First-principles data

| crystal | case | functional | remark | result |
|---|---|---|---|---|
| otherwise H-passivated Si(110) surface | reaction SiH4(g) → SiH3* + H* (dissociative adsorption) at two bonded surface atoms (bare Si and bare Si), 1.25 nm² surface cell | rev-vdW-DF2//r2SCAN+rVV10 | not checked against measurements | adsorption energy before reaction (negative if bound) -0.33 eV; reaction energy (from the separated reactants to the product) -2.13 eV |
| hydrogen-covered silicon (001) 2×1 surface | reaction GeH2(g) + H* → GeH3* (insertion in a surface bond) at a surface Ge atom next to Si, 2.36 nm² surface cell | rev-vdW-DF2//r2SCAN+rVV10 | not checked against measurements | adsorption energy before reaction (negative if bound) -0.99 eV; reaction energy (from the separated reactants to the product) -2.12 eV |
| α-cristobalite SiO2(101) with 4.9 single Si-OH groups per nm² | reaction O-Si(nPr)(OMe)2* + H → O-Si(nPr)(OMe)* + MeOH (ligand's removal by a hydrogen atom; following O-H* + Si(nPr)(OMe)3 → O-Si(nPr)(OMe)2* + MeOH; the grafted Si is bonded to one O of the surface), 1.63 nm² surface cell | HSE06-D3(BJ)//r2SCAN+rVV10 | not checked against measurements | adsorption energy before reaction (negative if bound) -0.02 eV; reaction energy (from the separated reactants to the separated products) 0.81 eV; reaction energy (from the separated reactants to the adsorbed products, before desorption) 0.46 eV; desorption energy of the gaseous product 0.35 eV |